At the r2SCAN meta-GGA level, the (310) surface of Mn2Ga5 (P4/mbm) (ending in Ga over Mn) shows a half the trace of the surface stress tensor (tensile positive) of 1.0 N/m.
According to r2SCAN meta-GGA, the K2CdCr2O8·2H2O(110) surface (P-1, No. 2) (O termination above O and H) has a half the trace of the surface stress tensor (tensile positive) of 0.4 N/m.